* GeSb2S4 (R-3m): SevenNet-l3i5 (machine-learned potential) volume 23.7 Å³ per atom
* Cd2STe (P3m1), +2% (0001) biaxial strain: Stillinger-Weber (force field) volume 29.9 Å³ per atom
* zirconium titanate (C2/m), -0.5% (001) biaxial strain: PBE volume 13.0 Å³ per atom
* nickel monohydride (P42/mmc): PBE volume 7.1 Å³ per atom
* Sb2AlP2As (P3m1): PET-MAD-S 1.6 (machine-learned potential) volume 30.4 Å³ per atom
* ScGaAl2N4 (P-42m), +1.6% (001) biaxial strain: PBE volume 12.2 Å³ per atom
* MgHg2Te3 (I-4m2), ε_[110] = -0.8%, uniaxial: r2SCAN volume 34.9 Å³ per atom
* CuBiH4 (Cmmm), under 8 GPa pressure: LDA volume 9.6 Å³ per atom
* MgZnO2 (P3m1), ε_[0001] = +1%, uniaxial: PET-OMat-S+D3(BJ) (machine-learned potential) volume 12.1 Å³ per atom
* SiGe (P-6m2): PBE volume 22.1 Å³ per atom
* Al4Se3S (P3m1): PBEsol+D3 volume 23.3 Å³ per atom
* RuCo3 (R-3m): PBEsol volume 11.2 Å³ per atom